Calculated properties

r2SCAN+rVV10 predicts that Cs2InGaF6 (R-3m) has a mass density of 4.67 g/cc, an energy above the lowest-energy combination of other phases of 78 meV/atom and a cohesive energy of 4.05 eV per atom.